Computed values

At the LAK ΔSCF on r2SCAN geometries level, a Ga atom (with a share of the trapped electrons; neighbours O at 1.90, 1.93 and 1.96 Å; nearest metal Ga at 2.43 Å; 1.86 Å from the defect) at an O vacancy holding one H (charge -1; as H on metal; the missing O was bonded to 3 Ga; nearest metals Ga at 1.9 Å, Ga at 1.9 Å, Ga at 2.0 Å, Ga at 2.6 Å and Ga at 3.2 Å) in amorphous form of Ga$_{2}$O$_{3}$ (remark: not checked against measurements; a learned potential made the glass; metals trap two of the electrons; without the cell's charged background, about 0.2 eV higher per unit of positive charge) shows a Ga 2p core-level shift (CLS) from the mean Ga binding energy in the pristine film of -0.43 eV. According to r2SCAN meta-GGA, Cu on Ga's site at the As core of the Frank partial of vacancy type in GaAs (F-43m) (Burgers vector 1/3⟨111⟩, line along ⟨110⟩, fault plane (111), lowest core structure found, one defect per 16.0 Å of line) (remark: this method missed its lab check in Si) has a segregation energy to the dislocation with E$_{F}$ at VBM + 0.09 eV, sign chosen so that positive means attraction of 1.40 eV and a segregation energy to the dislocation with E$_{F}$ at VBM + 0.85 eV, sign chosen so that positive means attraction of 0.63 eV. According to RPBE, oxygen grain-boundary diffusion along the CSL Σ5 (310)[001] symmetric tilt boundary in face-centred cubic gold (remark: the same calculation in r2SCAN missed its lab check) has an energy change on segregation from the lowest-energy site in bulk Au (negative if energetically favourable) of -0.51 eV. According to DD-PBE0 on HSE06 geometries, the Ge–F complex (Ge$_{\mathrm{Zr}}$–F$_{\mathrm{O}}$) in monoclinic ZrO$_{2}$ (P2$_{1}$/c) (charge 0, spin 1/2, on the O site with 3 Zr at a mean 2.09 Å, about C1 symmetry, nucleus: F with 2 Zr at 2.10 to 2.22 Å, part of the defect, 2.48 Å from the atom with the most spin) (remark: this charge is never the stable one) has an isotropic part of the fluorine-19 hyperfine coupling of 291 MHz, an axial component b of the fluorine-19 hyperfine interaction (A∥ = a$_{iso}$ + 2b) of 41.8 MHz and a Voronoi spin population of the atom of 0.041 electrons. At the r2SCAN meta-GGA level, a Zn atom (bonded to 4 O; 3.18 Å from the defect) at an O vacancy holding one H (charge -1; as H on metal; the missing O was bonded to 4 Zn; nearest metals Zn at 1.7 Å, Zn at 1.7 Å, Zn at 1.9 Å, Zn at 2.3 Å and Zn at 3.2 Å) in amorphous indium zinc oxide with an atomic In:Zn ratio of 1:2 (remark: not checked against measurements; a learned potential made the glass; it may ionize in a larger cell; metals trap two of the electrons, and in HSE06 such forms are almost never as stable as charge +1; without the cell's charged background, about 0.2 eV higher per unit of positive charge; with the core hole its sign may differ) shows an initial-state Zn 1s binding energy relative to the average for zinc in the defect-free film of 0.08 eV and a Zn 1s BE shift (initial state only, same atom, defective minus pristine) of 0.01 eV. At the transition-state theory on rev-vdW-DF2//r2SCAN+rVV10 level, the etch step *SH + *SH → *S + H2S(g) (H2S forming from SH and a neighbouring SH; once the site has reacted with 2 HBr) on bare zinc-blende ZnS(110) (1.22 nm² cell) (remark: not checked against measurements; the initial surface may have a lower form) shows a base-10 logarithm of the rate constant over the barrier, in s⁻¹, at 25 °C of -4.4, a base-10 logarithm of the rate constant over the barrier, in s⁻¹, at 250 °C of 3.2 and a base-10 logarithm of the rate constant over the barrier, in s⁻¹, at 600 °C of 7.2. At the rev-vdW-DF2 level, the band of the bend of CH bonded to two C and Hf (the 6th highest in wavenumber of 6 such; 6 modes per cell) at the reacting site after the step O-H* + HfCp2Me2 → O-Hf(C5H5)2Me* + CH4 on SiO$_{2}$(101) (α-cristobalite, 4.9 single silanols/nm²) (computational cell 1.6 nm² in area) (remark: such values missed their lab check in r2SCAN+rVV10; the product may have lower forms) shows a mean harmonic wavenumber weighted by IR intensity of 796 cm^-1. According to HSE06 hybrid DFT, the Y–Al complex (Y$_{\mathrm{Zr}}$–Al$_{\mathrm{Zr}}$) in HfZrO$_{4}$ (Pc) (ordered phase of the alloy, minimum-energy defect configuration at each q) (remark: not checked against measurements) has a P$_{min}$ (q = 0), lowest principal value of the elastic dipole tensor P$_{ij}$ (P > 0 for expansion) of 4.1 eV, a middle principal value of the elastic dipole tensor P$_{ij}$ at q = 0 (positive = expands the crystal) of 6.4 eV and a P$_{1}$ in the 0 charge state (elastic dipole principal values ordered P$_{1}$ ≥ P$_{2}$ ≥ P$_{3}$, positive for dilatation of the crystal) of 14.9 eV. At the optB86b-vdW on r2SCAN geometries level, Os migration by the vacancy mechanism in TiB2 (P6/mmm) (on Ti's site, paired with a vacancy of Ti) (remark: not checked against measurements; may not be converged with the cell's size) shows a solute–vacancy binding energy (positive = attractive) of 0.90 eV. At the r2SCAN+rVV10 level, a free-standing (112) film of 8 cation layers cut from tetragonal (P42/nmc) HfO2 (indexed on a 3.6 × 3.6 × 5.2 Å cell, with 3 × (O replaced by 2 F) on each face per 36 Å² cell) (remark: not checked against measurements; it may have no barrier to the lower form; only metastable) shows an ECoN in cation layer 7 (numbered from the side with the higher vacuum level) of 6.7 and an ECoN in cation layer 8 (numbered from the side with the higher vacuum level) of 6.1. At the r2SCAN+rVV10 level, the reaction Nb-O + HF → Nb-F + H-O of one molecule with one Nb-O bond in amorphous Nb$_{2}$O$_{5}$ network (in the product state for one representative 1.9 Å Nb–O bond, attacked Nb initially coordinated by 6 O, leaving O by 3 Nb at 106° and 131° to that bond) (remark: a learned potential made the glass; the attacked bond doesn't fully break) shows a r(Nb_attacked–O_leaving) of 2.16 Å, an interatomic distance from the attacked Nb center to the F of the reacting molecule of 1.98 Å, a F–H distance (F from the molecule, H the transferred atom) of 1.76 Å and a distance between the leaving-group oxygen and the transferring hydrogen of 0.99 Å. According to RPBE//rev-vdW-DF2, the splitting of Al(CH$_{3}$)$_{2}$Cl* into Al(CH$_{3}$)Cl* and CH$_{3}$* on the aluminum-terminated (110) face of Al$_{3}$Ti already carrying 15.0 adsorbed fluorine atoms per square nanometer (slab area 1.4 × 10⁻¹⁴ cm² per cell) (remark: the surface itself rearranges; the layer rearranges into a higher form than its reference, and a lower one may exist; the layer has a lower arrangement that the search missed; the barrier may be too high, as the path starts above the reactants' lowest state; may include a further rebuilding of the surface) has an energy barrier for the surface reaction from the adsorbed initial state of 1.55 eV. At the binary-encounter-Bethe (BEB) theory on G0W0 levels//ωB97X-D3(BJ) level, gaseous ZrF3 (name: zirconium trifluoride) (remark: not checked against measurements) shows a total electron-impact ionization cross section at 70 eV of 7.49 Å², a total electron-impact ionization cross section at 100 eV of 7.85 Å², a total electron-impact ionization cross section at 200 eV of 7.00 Å², a total electron-impact ionization cross section at 500 eV of 4.54 Å² and a total electron-impact ionization cross section at 1000 eV of 2.87 Å². According to r2SCAN on r2SCAN+rVV10 geometries, a C atom (bonded to 2 H, C and Ga; one of 3 alike) of intact adsorbed GaEt3 on clean anatase TiO$_{2}$(101) surface (surface coverage 0.86 nm⁻²) has a Bader atomic charge q(C) in the electronic ground state of -0.32 e, a Bader charge of C with the core hole (hole charge included) of -1.19 e, an extra electrons in the adsorbate's Bader volumes with the core hole relative to the ground state (overestimate of charge transfer) of 0.13 and a full span of initial-state C 1s XPS shifts within the set of like atoms (highest − lowest) of 0.39 eV. According to DD-PBE0 on HSE06 geometries, the P–Be complex (P$_{\mathrm{C}}$–Be$_{\mathrm{Si}}$) in 4H-SiC (4H polytype, charge 0, spin 1/2, on the hexagonal site of Si and the quasi-cubic site of C, about C1 symmetry, nucleus: Si with 4 C at 1.86 to 1.90 Å, 4.56 Å from the atom with the most spin) has a Voronoi spin population of the atom of 0.014 electrons. At the rev-vdW-DF2//r2SCAN+rVV10 level, the reaction H2(g) + Cl* → H* + HCl(g) (exchange with a surface group; the molecule's H atom bonds to the surface group's Cl atom, and the rest of the molecule stays on the surface) at a surface Ga atom on otherwise pristine GaP(110) surface (an adjacent P capped with H, A$_{cell}$ = 1.25 nm²) (remark: not checked against measurements; the saddle covers only part of the step) shows an activation barrier from the start of the path of 0.74 eV, an energy of the activated complex with the isolated reactants taken as zero of 0.64 eV, a reverse barrier (from the adsorbed state) of 0.75 eV and an overall E$_{a}$ (max. rise from any state to a later state, incl. desorption) of 1.17 eV. At the RPBE-D3//r2SCAN+rVV10 level, WF$_{6}$ adsorbed on chlorinated α-Al$_{2}$O$_{3}$(0001) bearing 5.1 terminal Cl and 5.1 bridging OH per nm² (coverage 0.73 per nm², reacted: WF6Cl (with Cl from the surface, on Al)) (remark: not checked against measurements; other products may be lower) shows a reactive adsorption energy from the gas (negative if exothermic) of 0.08 eV. According to GGA-PBEsol, the band of the Si-H stretch of SiH bonded to Ge and two Si (one mode per cell) at the reacting site after the step GeH4(g) → GeH3* + H* (at two bonded surface atoms (bare Ge and bare Ge)) on otherwise H-covered Si(110) (1.3 nm² cell) (remark: not checked against measurements; the product may have lower forms) has an out-of-plane IR intensity per cell of 7.3 km/mol. According to r2SCAN meta-GGA, C on O's site next to Sn on In's site in bixbyite In2O3 (Ia-3) (charge 0, C1 symmetry, atom: the defect's C, with 1 Sn and 3 In as neighbours) has an Einstein frequency along the stiffest axis (all other atoms fixed) of 713 cm^-1, a ν̃_E (intermediate-stiffness axis, all other atoms fixed) of 573 cm^-1 and a single-atom vibrational frequency in the softest direction with all other atoms frozen of 430 cm^-1. According to rev-vdW-DF2, the loss of one H atom from adsorbed CH$_{3}$CC to the Al/Ru-terminated RuAl(110) surface, leaving CH$_{2}$CC* and H* has a stretched C-H bond length in the TS geometry (bond breaking) of 1.61 Å, a TS imaginary mode frequency with a frozen slab (absolute value) of 798 cm^-1, a net QTAIM charge on the adsorbate in the transition state of -1.24 e and a zero-point energy correction to the forward activation energy of -0.16 eV. According to HSE06 on r2SCAN geometries, an O atom (bonded to 3 Ga; 3.63 Å from the defect) at interstitial H (charge -1; as H on metal; nearest metals Ga at 1.5 Å, Zn at 2.4 Å, Ga at 2.5 Å, Ga at 2.9 Å and Ga at 3.3 Å) in amorphous Ga-Zn oxide (Ga:Zn = 2:1) (remark: such values missed their lab check; a learned potential made the glass; usually not the lowest form at this charge) has a C_Q(¹⁷O) of 5.29 MHz. According to harmonic transition-state theory on r2SCAN+rVV10//rev-vdW-DF2, the surface reaction Ir(CH$_{2}$CHCH$_{2}$)$_{3}$_ads → Ir(CH$_{2}$CHCH$_{2}$)$_{2}$_ads + CH$_{2}$CHCH$_{2}$_ads on Ir(111) with an O precoverage of 5.0 × 10¹⁴ atoms/cm² (slab area 1.61 × 10⁻¹⁴ cm² per cell) (remark: the same calculation in rev-vdW-DF2 missed its lab check on clean surfaces' barriers; DFT didn't follow the whole path; may be too fast, as any rise to the separated fragments isn't counted) has a lg(k$_{fwd}$/s⁻¹) at 200 °C of 10.7, a lg(k$_{fwd}$/s⁻¹) at 300 °C of 11.0 and a lg(k$_{fwd}$/s⁻¹) at 400 °C of 11.3. At the r2SCAN+rVV10 level, one Ar atom on free-standing graphene with a four-atom hole (one C and its three neighbours) (remark: r2SCAN+rVV10 missed its lab check on the few such cases measured) shows a potential energy at the permeation saddle point relative to infinite gas–sheet separation of 4.80 eV and an adsorption energy E$_{ads}$ in the physisorbed state (negative when bound) of -0.113 eV. According to r2SCAN + T-matrix and Boltzmann transport, Li on Zn's site in ZnInGaO4 (R3m) (ordered model, charge -1, no free-carrier scattering, 1e20 defects/cm³) (remark: this method missed its lab check on dopants that give free carriers; the real, disordered material conducts heat much less well) has an average phonon-defect scattering rate at 1.5 THz due to the mass difference only of 0.37 ns⁻¹ and an average phonon-defect scattering rate at 3 THz due to the mass difference only of 10 ns⁻¹.